Computed values

SnGeSeTe (Pm) | rev-vdW-DF2 | volume: 28 Å³ per atom
HfRu2IrO8 (Pmmm), neutral Va_O defect (next to 1 Hf and 2 Ru), 24-atom cell | DFT (PBE) | mean outward shift of the defect site's first shell of neighbours: -0.007 Å | largest shift of a host atom: 0.119 Å
GaAlPSb (R3m), (11-20) face, 6.3 Å film | DFT (r2SCAN) | ionization potential: 5.3 eV
ordered Hf0.75Ti0.25C (R-3m), N_C defect (next to 3 Hf and 3 Ti), 1 in 16 | DFT (PBE) | density of states within about 0.4 eV of the Fermi level: 0.164 states/eV per atom
SrCaOsH6 (F-43m) | DFT (PBEsol) | transverse speed of sound in a polycrystal: 2.588 km/s | elastic Debye temperature: 383.3 K
Ag2HgSiTe4 (I-42m), (1 0 0) face, 6.3 Å film | DFT (PBEsol) | theoretical smallest direct gap: 1.031 eV
BeZn3S4 (P3m1), Cl_S defect (site 2 of 4), 1 in 16 | PET-MAD-S 1.6 (machine-learned potential) (remark: doubtful: the cell, or its vacuum, may be too small for this result) | substitution energy: 0.8 eV
ordered GeS1.75Se0.25 (R3m), neutral Va_S defect (site 2 of 3), 24-atom cell | DFT (PBE) | theoretical gap between filled and empty levels: 0.000 eV